First-principles data

When CdHg2SSe2 in #44 is calculated with LAK (remark: doubtful: it includes the strain energy of another functional's geometry), the ΔEf is -0.3 eV atom⁻¹. We ran DFT-r2SCAN on MgZn2S2Se in #107 and found that its ΔEf is -1.0 eV atom⁻¹.